DFT results

Task: estimate the HSE06-D3(BJ)//r²SCAN+rVV10 result for the reaction Mg (adatom) + Ga (top layer) → Mg (top layer) + Ga (adatom) (incorporation of an adatom) on clean GaAs(110) (1.35 nm² cell) (remark: not checked against measurements).
Answer: incorporation energy (negative if favorable) -0.41 eV

Task: estimate the RPBE//r²SCAN+rVV10 result for the reaction Si (adatom) + Ga (top layer) → Si (top layer) + Ga (adatom) (incorporation of an adatom) on clean (110) surface of GaSb (in-plane supercell area 1.58 nm²) (remark: not checked against measurements).
Answer: incorporation energy (negative if favorable) -0.81 eV